Computed values

| Formula | Case | Functional | Remark | Result |
|---|---|---|---|---|
| gas-phase ion-pair formation e⁻ + GeMe2(NMe2) → GeMe2⁺ + NMe2⁻ + e⁻ | - | r²SCAN-D4//ωB97X-D3(BJ) | not checked against measurements | thermochemical threshold at 0 K 9.36 eV |
| [MoO$_{2}$F$_{3}$(OH)]²⁻(aq) | distorted octahedron, spin multiplicity 1 | B3LYP-D4/C-PCM with no outer waters | - | internuclear distance between the most positively charged H and the O bonded to it 0.970 angstrom; ZPVE 63.7 kJ mol⁻¹; molybdenum coordination number (CN) 6 |
| gas-phase dissociation MoO2(acac)2 → MoO2(acac) + acac | acac: acetylacetonato | B2GP-PLYP-D3(BJ)//ωB97X-D3(BJ) | not checked against measurements | bond dissociation energy at 0 K 3.56 eV |
| Si(100)-(2×1), with one Br on each dimer atom | etch step (*Si)SiBr3 + *Si-Br → *Si-*Si + SiBr4(g), where the two that stay were already bonded before the step (SiBr4 leaving, with a neighbour's Br; once the site has reacted with 2 HBr), 1.18 nm² cell | r²SCAN+rVV10 | this method missed its lab check on barriers; includes the strain of a crowded layer | barrier height 0.65 eV; reverse barrier from the adsorbed products 0.67 eV; overall activation energy with desorption included, taken as the largest climb from any state to a later one 0.65 eV |
| In-Ga-Zn oxide (amorphous, 4:2:3 metal atomic ratio) | Zn atom (neighbours O at 1.92, 1.97, 2.10 and 2.38 Å; H at 1.78 Å; nearest metal Zn at 2.72 Å; 1.78 Å from the defect) at interstitial H (charge 0; as H on metal; nearest metals Zn at 1.8 Å, Ga at 2.6 Å, Zn at 2.8 Å, In at 2.8 Å and In at 3.1 Å) | HSE06 on r²SCAN geometries | a learned potential made the glass; the structure isn't a minimum in HSE06; this form is never the stable one in HSE06 | s-orbital spin population in the atom's PAW sphere 0.006 electrons; p-electron spin moment of the atom within its PAW sphere 0.023 electrons; d-projected spin population within the atomic PAW sphere 0.036 electrons |
| the aqueous cleavage of the Si-N bond of Si(OH)3-N(CH3)2 (a cluster model of SiCN) by water (helped by H3PO4) | 3 further explicit waters, etchant at 1 mol/L, associative path | PBE0-D3(BJ)/SMD//B3LYP-D4 | this method missed its lab check; in ωB97M-V/SMD it lies below a neighboring minimum, so is no barrier from that side | ΔG(separated reactants → TS2) at 25 °C (H transfer) -16.8 kJ mol⁻¹ |
| β-ZrF4(100) | reaction Zr(NH3)* + 4 F* → Zr vacancy + ZrF4(NH3)(g) at a top Zr atom (originally bonded to 6 F), 1.54 nm² cell | rev-vdW-DF2//r²SCAN+rVV10 | not checked against measurements | energy to desorb the etch product 3.03 eV |
| the reaction SiF2(CH3)2* → SiF2CH3* + CH3* on Ru(0001) | - | rev-vdW-DF2 | - | transition-state C–Si bond length for the bond being broken 2.02 angstrom; ν$_{imag}$ of the transition state (magnitude, slab frozen) 182 cm^-1; q$_{Bader}$(ads) at the TS -0.17 e; zero-point energy correction to the forward activation energy -0.08 eV |
| B-Nb$_{2}$O$_{5}$ | Ta on the Nb site ($\mathrm{Ta_{Nb}}$) | r2SCAN meta-GGA | - | QTAIM charge of the Ta atom with the defect in the 0 charge state 3.04 e |
| gas-phase dissociation InMeF2⁺ → InF2⁺ + CH3 | - | ωB97M-V//ωB97X-D3(BJ) | not checked against measurements | fragmentation energy at 0 K 1.21 eV |
| Au_Se point defect in suspended monolayer 2H-MoSe$_{2}$ | - | rev-vdW-DF2 | such values missed their lab check | (+1/0) CTL above the VBM 0.52 eV; (+1/0) CTL below the CBM 0.98 eV; position of the +1/0 defect transition level relative to E$_{vac}$ -5.02 eV; (0/-1) CTL above the VBM 1.37 eV; (0/-1) CTL below the CBM 0.12 eV; position of the 0/-1 defect transition level relative to E$_{vac}$ -4.17 eV |
| low-density a-InGaZnO$_{4}$ model with ρ = 5.53 g·cm⁻³ | In atom (bonded to 5 O at 2.07 to 2.23 Å), pristine, quenched model 4 | r2SCAN meta-GGA | such values missed their lab check, which had only other elements; a learned potential made the glass | C_Q (e²qQ/h) of ¹¹⁵In 125 MHz; quadrupolar asymmetry parameter η$_{Q}$ 0.84 |